P63/mcm Zr5Al3C(10-10) on F-43m GaP(100) was studied in r2SCAN+rVV10 with HSE06 band edges (remark: this method failed a lab check: a barrier's change between two metals on one substrate), where its n-type barrier height equals 0.998 eV and its p-type barrier height equals 1.21 eV.
Within r2SCAN+rVV10, α-In2Se3 monolayer (tetrahedral In down) on a Ru (0001) electrode (remark: the sheet didn't stay whole) is found to have a Wad (unrelaxed) of 2.36 J m-2, an out-of-plane spacing between the 2D layer and the electrode of 2.24 angstrom, a contact work function of 5.17 eV and a sheet-induced vacuum level shift of 0.136 eV.
Within r2SCAN+rVV10 with HSE06 band edges, orthorhombic PbZrO3 (001) on a tetragonal ThOSe (001) substrate is found to have a VBO (PbZrO3 relative to ThOSe) of -0.995 eV and a CBO (PbZrO3 relative to ThOSe) of 1.23 eV.
tetragonal Bi2O2Se (101) on a hexagonal BaAgP (0001) substrate was studied in r2SCAN+rVV10 with HSE06 band edges, where its VBO (Bi2O2Se relative to BaAgP) equals -1.74 eV and its CBO (Bi2O2Se relative to BaAgP) equals -1.53 eV.
Within HSE06 with r2SCAN's spin-orbit shift, 1L-LaOI/1L-MoSTe is found to have a theoretical energy gap of MoSTe of 1.49 eV and a theoretical energy gap of LaOI of 4.50 eV.
Within r2SCAN+rVV10, the Ir (111)/Ti-terminated tetragonal perovskite-structured PbTiO3 (100) interface is found to have a vertical distance across the interface of 2.10 angstrom.
Ta on InAs (110) was studied in r2SCAN with HSE06 band edges (remark: this method failed a lab check: a barrier's change between two contacts on one III–V crystal; this method failed a lab check: a barrier's change between two nitrides or other such compounds on Si or Ge), where its n-type barrier height equals -0.235 eV and its p-type barrier height equals 0.484 eV.
Within r2SCAN+rVV10 with HSE06 band edges, WSe2 on MgPSe3 is found to have a CBO (WSe2 relative to MgPSe3) of 0.0510 eV.
the interface of ZnSe with GaAs on a (110) GaAs substrate was studied in HSE06 + spin-orbit coupling (remark: this method failed a lab check: barrier for electrons), where its CBO (GaAs relative to ZnSe) equals -0.0570 eV. In the lab, the interface of ZnSe with GaAs shows a conduction band offset of 0.75 eV (in size, (001) face, ZnSe on GaAs(001), Se-rich interface, photoemission).
orthorhombic BaGeO3 (001) contacted by trigonal ZrTe2 (0001) was studied in r2SCAN+rVV10 with HSE06 band edges (remark: this method failed a lab check: a barrier's change between two metals on one substrate), where its n-type barrier height equals 3.53 eV and its p-type barrier height equals 1.97 eV.
PdV on an a-Al2O3 substrate was studied in DFT-r2SCAN (remark: a learned potential made the glass; this method failed a lab check: effective work function on HfO₂), where its effective work function equals 4.35 eV.
LuCoC2 in No. 38 was studied in r2SCAN+rVV10, where its ρ_calc equals 9.59 g cm⁻³, its formation energy ΔEcp relative to the most competing phases equals -56 meV atom⁻¹, its cohesive energy of the solid equals 6.65 eV/atom and its N(EF) equals 0.38 per eV per atom.
Within r2SCAN+rVV10, the hexagonal WSe2 (0001)/tetragonal InGaSb2 (100) [zincblende (110)] interface is found to have a work of separation of 0.236 J m-2, a minimum atom–atom distance between film and substrate of 3.42 angstrom and an interface dipole barrier of 0.0124 eV.
Within DFT-r2SCAN, BeSnAsP in No. 9 is found to have a ρ_calc of 4.61 g cm⁻³, a formation energy ΔEcp relative to the most competing phases of 5 meV atom⁻¹ and a cohesive energy of the solid of 3.60 eV/atom.
the orthorhombic Rh2O3 (100)/tetragonal SnO (001) interface was studied in r2SCAN+rVV10, where its work of separation equals 1.72 J m-2, its minimum atom–atom distance between film and substrate equals 2.51 angstrom and its interface dipole barrier equals 1.47 eV.
InAlSe3 in No. 169 was studied in HSE06 with spin-orbit coupling where it matters, over all directions, where its average electron effective mass equals 0.50 mₑ.